DFT results

supported Pt_4 cluster on 1L PtSe2 (1T polytype), lowest heaped or upright form | r2SCAN+rVV10 | minimum Pt-Pt interatomic distance in the cluster 2.52 angstrom | d_min(Se_surf) 2.30 angstrom | net Bader charge of the cluster -0.21 e | net Hirshfeld spin moment of the cluster 1.7 μB | energy to detach the cluster from the support with its shape held frozen (positive if bound) 5.34 eV